First-principles data

| Crystal | System | Theory | Remark | Mean displacement of the anion sublattice relative to the cation sublattice [Å] | Effective charge per anion over the polarisation reversal path [e] |
|---|---|---|---|---|---|
| wurtzite-structure ZnO with 4.17% cation-site occupancy by hafnium and 4.17% charge-compensating metal-site vacancies | stress-free, one quasi-random Zn44Hf2O48 cell, uniform polarization reversal through the layered hexagonal structure | r2SCAN+rVV10 | - | 1.138 | -1.97 |
| polar orthorhombic (Pca21) HfO2 with Sc on 12.5% of the cation sites and compensating vacancies on 3.12% of the O sites | (001) film at -2% biaxial strain, one quasi-random Hf28Sc4O62 cell, uniform polarization reversal through the tetragonal structure | r2SCAN+rVV10 | the tetragonal structure is distorted | 0.479 | -2.02 |